## AgZnAl6 (Amm2)
DFT-r2SCAN results
electrons per atom (filled shells, Ag 4d): 9.7
band centre from the Fermi level (filled shells, Ag 4d): -6.05 eV
electrons per atom (filled shells, Zn 3d): 9.9
band centre from the Fermi level (filled shells, Zn 3d): -8.00 eV
electrons per atom (filled shells, Al 3p): 2.2
band centre from the Fermi level (filled shells, Al 3p): -4.50 eV

## Cu3AsO4 (I-42m)
DFT-r2SCAN results
electrons per atom (filled shells, O 2p): 5.0
band centre from the Fermi level (filled shells, O 2p): -6.18 eV

## Mg4ZrPd5 (P4/mmm)
DFT-r2SCAN results
electrons per atom (filled shells, Zr 4d): 3.0
band centre from the Fermi level (filled shells, Zr 4d): -2.30 eV
electrons per atom (filled shells, Pd 4d): 9.6
band centre from the Fermi level (filled shells, Pd 4d): -3.40 eV

## InSb4F13 (I-4)
DFT-r2SCAN results
electrons per atom (filled shells, In 5s): 1.9
band centre from the valence band top (filled shells, In 5s): -0.53 eV
electrons per atom (filled shells, In 5p): 0.3
band centre from the valence band top (filled shells, In 5p): -4.29 eV
electrons per atom (filled shells, Sb 5s): 1.7
band centre from the valence band top (filled shells, Sb 5s): -5.77 eV

## Y2Pd6Si (Fm-3m)
DFT-r2SCAN results
electrons per atom (filled shells, Y 4d): 1.8
band centre from the Fermi level (filled shells, Y 4d): -3.30 eV
electrons per atom (filled shells, Pd 4d): 9.3
band centre from the Fermi level (filled shells, Pd 4d): -3.49 eV
electrons per atom (filled shells, Si 3p): 2.9
band centre from the Fermi level (filled shells, Si 3p): -4.14 eV

## KBe2PH2 (Cmcm)
DFT-r2SCAN results
electrons per atom (filled shells, K 3p): 6.0
band centre from the valence band top (filled shells, K 3p): -13.84 eV
electrons per atom (filled shells, P 3p): 4.0
band centre from the valence band top (filled shells, P 3p): -1.50 eV
electrons per atom (filled shells, H 1s): 1.0
band centre from the valence band top (filled shells, H 1s): -4.69 eV

## C11H19NO6 (P-1)
r2SCAN+rVV10 results
electrons per atom (filled shells, N 2p): 3.9
band centre from the valence band top (filled shells, N 2p): -6.82 eV

## ZrTa (P4/nmm)
DFT-r2SCAN results
electrons per atom (filled shells, Zr 4d): 3.1
band centre from the Fermi level (filled shells, Zr 4d): -1.40 eV
electrons per atom (filled shells, Ta 5d): 4.0
band centre from the Fermi level (filled shells, Ta 5d): -1.69 eV

## cubic elpasolite Cs2NaEuF6
DFT-r2SCAN results
electrons per atom (filled shells, F 2p): 5.7
band centre from the valence band top (filled shells, F 2p): -2.45 eV

## Cu2ZnAl (P4/mmm)
DFT-r2SCAN results
electrons per atom (filled shells, Cu 3d): 9.8
band centre from the Fermi level (filled shells, Cu 3d): -4.00 eV
electrons per atom (filled shells, Zn 3d): 10
band centre from the Fermi level (filled shells, Zn 3d): -8.06 eV
electrons per atom (filled shells, Al 3p): 3.0
band centre from the Fermi level (filled shells, Al 3p): -4.37 eV

## Ba5Ag2In (I4/mcm)
DFT-r2SCAN results
electrons per atom (filled shells, Ba 5p): 6.0
band centre from the Fermi level (filled shells, Ba 5p): -14.58 eV
electrons per atom (filled shells, Ag 4d): 9.9
band centre from the Fermi level (filled shells, Ag 4d): -5.00 eV
electrons per atom (filled shells, In 5s): 1.7
band centre from the Fermi level (filled shells, In 5s): -4.95 eV

## LaRh2Cu2B (Cmm2)
DFT-r2SCAN results
electrons per atom (filled shells, Cu 3d): 9.7
band centre from the Fermi level (filled shells, Cu 3d): -3.09 eV
electrons per atom (filled shells, B 2p): 2.5
band centre from the Fermi level (filled shells, B 2p): -4.31 eV

## Na6MnF12 (P-1)
r2SCAN+U results
electrons per atom (filled shells, Mn 3d): 4.6
band centre from the valence band top (filled shells, Mn 3d): -4.40 eV
electrons per atom (filled shells, F 2p): 5.6
band centre from the valence band top (filled shells, F 2p): -2.26 eV

## SrSc(BO3)2 (R-3)
DFT-r2SCAN results
electrons per atom (filled shells, Sc 3d): 1.1
band centre from the Fermi level (filled shells, Sc 3d): -3.10 eV
electrons per atom (filled shells, B 2p): 1.0
band centre from the Fermi level (filled shells, B 2p): -4.18 eV
electrons per atom (filled shells, O 2p): 4.9
band centre from the Fermi level (filled shells, O 2p): -2.58 eV

## Ba3Pd2As2 (Immm)
r2SCAN+rVV10 results
electrons per atom (filled shells, As 4p): 4.5
band centre from the Fermi level (filled shells, As 4p): -2.34 eV

## La2Rh2Ga (C2/c)
DFT-r2SCAN results
electrons per atom (filled shells, La 5d): 2.1
band centre from the Fermi level (filled shells, La 5d): -2.35 eV
electrons per atom (filled shells, La 4f): 0.2
band centre from the Fermi level (filled shells, La 4f): -1.88 eV
electrons per atom (filled shells, Rh 4d): 8.3
band centre from the Fermi level (filled shells, Rh 4d): -2.43 eV

## Ca2Ir3Sn (R-3m)
DFT-r2SCAN results
electrons per atom (filled shells, Ir 5d): 8.3
band centre from the Fermi level (filled shells, Ir 5d): -2.34 eV
electrons per atom (filled shells, Sn 5s): 1.4
band centre from the Fermi level (filled shells, Sn 5s): -8.43 eV
electrons per atom (filled shells, Sn 5p): 3.0
band centre from the Fermi level (filled shells, Sn 5p): -3.82 eV

## Au2InSnBi (C2/m)
r2SCAN+rVV10 results
electrons per atom (filled shells, Au 5d): 9.6
band centre from the Fermi level (filled shells, Au 5d): -5.17 eV
electrons per atom (filled shells, In 5s): 1.3
band centre from the Fermi level (filled shells, In 5s): -5.72 eV
electrons per atom (filled shells, In 5p): 2.1
band centre from the Fermi level (filled shells, In 5p): -3.94 eV

## RhInGe (P-62m)
DFT-r2SCAN results
electrons per atom (filled shells, Ge 4s): 1.4
band centre from the Fermi level (filled shells, Ge 4s): -8.59 eV
electrons per atom (filled shells, Ge 4p): 2.6
band centre from the Fermi level (filled shells, Ge 4p): -3.92 eV

## GdYCBr2 (P3m1)
r2SCAN+rVV10 results
electrons per atom (filled shells, Gd 5d): 1.9
electrons per atom (filled shells, Gd 4f): 7.1
band centre from the valence band top (filled shells, Gd 4f): -3.91 eV
electrons per atom (filled shells, Y 4d): 1.8
electrons per atom (filled shells, C 2p): 3.4
band centre from the valence band top (filled shells, C 2p): -0.58 eV

## Ba2Pd4CuSb3 (P-4m2)
DFT-r2SCAN results
electrons per atom (filled shells, Ba 5p): 6.0
band centre from the Fermi level (filled shells, Ba 5p): -13.32 eV
electrons per atom (filled shells, Pd 4d): 9.4
band centre from the Fermi level (filled shells, Pd 4d): -3.03 eV
electrons per atom (filled shells, Cu 3d): 9.8
band centre from the Fermi level (filled shells, Cu 3d): -2.10 eV

## Gd3Mg3PtGe2 (P-62m)
DFT-r2SCAN results
electrons per atom (filled shells, Ge 4s): 1.4
band centre from the Fermi level (filled shells, Ge 4s): -8.44 eV
electrons per atom (filled shells, Ge 4p): 3.5
band centre from the Fermi level (filled shells, Ge 4p): -2.11 eV

## Bi6TiO8(PO4)2 (C2)
DFT-r2SCAN results
electrons per atom (filled shells, P 3p): 1.1
band centre from the valence band top (filled shells, P 3p): -5.13 eV
electrons per atom (filled shells, O 2p): 5.0
band centre from the valence band top (filled shells, O 2p): -2.60 eV

## PtAu2Zn4 (Cmmm)
DFT-r2SCAN results
electrons per atom (filled shells, Pt 5d): 9.4
band centre from the Fermi level (filled shells, Pt 5d): -3.24 eV
electrons per atom (filled shells, Au 5d): 9.8
band centre from the Fermi level (filled shells, Au 5d): -5.27 eV
electrons per atom (filled shells, Zn 3d): 10
band centre from the Fermi level (filled shells, Zn 3d): -7.54 eV